Simulation summary

Compound  Symmetry  Case  Method  EA [eV]
InGaN2  Cm  (010) surface, 8.4 Å film  PBE0@PBE  4.15
Ga$_2$O$_3$  -  film, in (100) orientation,, thickness ≈ 12 Å  PBEsol+D3(BJ)  4.89